Crystal	Symmetry	System	Functional	E(ε) − E(0) [meV per atom]	Half-trace of the in-plane stress tensor (compression negative) [GPa]
Hf3TiC4	Pmmm	-2% biaxial strain in the (001) plane	PET-OMAD-S (machine-learned potential)	14.73	-10.56